Simulation summary

Compound; Symmetry; Method; Result
AlNaTe2; I4/mcm; the study of doping limits (r²SCAN, against HSE06's band edges); "upper limit of the Fermi level under n-type doping, measured down from the CBM 0.84 eV; p-type dopability limit above the valence band edge -0.14 eV; larger of the doping-limit offsets EC − E_lim(n) and E_lim(p) − EV 0.84 eV"
Zn3CdS4; P-43m; the study of doping limits (r²SCAN+rVV10, against HSE06's band edges); "upper limit of the Fermi level under n-type doping, measured down from the CBM 0.02 eV; p-type dopability limit above the valence band edge -0.21 eV"
CaP; P-62m; the study of doping limits (r²SCAN, against HSE06's band edges); "upper limit of the Fermi level under n-type doping, measured down from the CBM -0.669 eV; p-type dopability limit above the valence band edge -1.06 eV"
In3ScS6; R3; the study of doping limits (r²SCAN, against HSE06's band edges); "upper limit of the Fermi level under n-type doping, measured down from the CBM -0.17 eV; p-type dopability limit above the valence band edge 0.79 eV"
Al2Lu4O9; P2_1/c; the study of doping limits (r²SCAN, against HSE06's band edges); upper limit of the Fermi level under n-type doping, measured down from the CBM 0.47 eV
ZnAg2SiO4; Pc; the study of doping limits (r²SCAN, against HSE06's band edges); "upper limit of the Fermi level under n-type doping, measured down from the CBM 0.14 eV; p-type dopability limit above the valence band edge 0.86 eV; doping limit (lesser of n-type and p-type) 0.14 eV"
Ba2Hf7O16; R-3; the study of doping limits (r²SCAN, against HSE06's band edges); "upper limit of the Fermi level under n-type doping, measured down from the CBM 0.73 eV; p-type dopability limit above the valence band edge 1.82 eV"
Ga2Cu2TeS3; C2; the study of doping limits (r²SCAN, against HSE06's band edges); "upper limit of the Fermi level under n-type doping, measured down from the CBM 0.63 eV; p-type dopability limit above the valence band edge -0.11 eV"
rhombohedral BiBa2SbO6; -; the study of doping limits (r²SCAN, against HSE06's band edges); "upper limit of the Fermi level under n-type doping, measured down from the CBM 0.90 eV; p-type dopability limit above the valence band edge 0.17 eV"
Cd5Te4Se; P3m1; the study of doping limits (r²SCAN+rVV10, against HSE06's band edges); "upper limit of the Fermi level under n-type doping, measured down from the CBM -0.549 eV; p-type dopability limit above the valence band edge -0.41 eV"
GaNaP; C2/m; the study of doping limits (r²SCAN, against HSE06's band edges); "upper limit of the Fermi level under n-type doping, measured down from the CBM -0.11 eV; p-type dopability limit above the valence band edge -0.39 eV; doping limit (lesser of n-type and p-type) -0.39 eV"
Mg2CdTe3; Cc; the study of doping limits (r²SCAN, against HSE06's band edges); "upper limit of the Fermi level under n-type doping, measured down from the CBM 0.09 eV; p-type dopability limit above the valence band edge 0.16 eV; larger of the doping-limit offsets EC − E_lim(n) and E_lim(p) − EV 0.16 eV"